{"compound": "SnGeSeTe", "space_group": "R3m, rhombohedral", "method": "SevenNet-l3i5 (machine-learned potential)", "remark": "without LO-TO splitting", "highest zone-center phonon [cm⁻¹]": 163}
{"compound": "(111) fcc Co surface", "system": "16.0 Å film", "method": "DFT (PBEsol)", "work function [eV]": 5.17, "experimental value": "Co (fcc, Fm-3m): work function 5 eV"}
{"compound": "perovskite BaZrS3", "method": "HSE06@PBE", "theoretical band gap [eV]": 2.09, "experimental value": "band gap 1.73 eV (perovskite, direct, UV-Vis and photoluminescence)"}
{"compound": "Sn8Se7S", "space_group": "Cm, monoclinic", "method": "MACE-MPA-0 (machine-learned potential)", "remark": "doubtful: it includes the strain energy of another functional's geometry", "formation energy [eV per atom]": -0.44}
{"compound": "(101) BeTa2 surface", "space_group": "I4/mcm, tetragonal", "system": "9.4 Å film", "method": "vdW-DF-C09", "remark": "doubtful: it includes the strain energy of another functional's geometry", "surface energy [J/m²]": 3.47}
{"compound": "C11b Hf2Cu", "method": "DFT (PBEsol)", "remark": "doubtful: it includes the strain energy of another functional's geometry", "formation energy [eV per atom]": -0.16}
{"compound": "C", "system": "P substituting for C in a sheet, 1 in 32", "method": "DFT (PBEsol)", "ionization energy [eV]": 4.41}
{"compound": "CrOCl", "system": "two-dimensional crystal", "method": "r2SCAN+rVV10", "ionization energy [eV]": 6.45}